DFT results

With transition-state theory on rev-vdW-DF2//r2SCAN+rVV10 (no better than guessing on published processes), we obtain for the initial uptake of MoOCl4 after the inhibitor (dimethylamino)trimethylsilane (100 Pa; a full layer wherever it stays) on pair of bare W(110) and, as its reference, amorphous SiO2 with 4.1 OH/nm² (precursor partial pressure 10 Pa) (remark: this method missed its lab check on sticking probabilities; first steps on ideal surfaces, not a film's selectivity; one patch of a glass that a learned potential made; the slab has a lower form; this approach missed its lab check on selectivity; uptake on W(110) may be too high) a log10(R_W(110)/R_SiO2) for uptake at 250 °C of 20.2.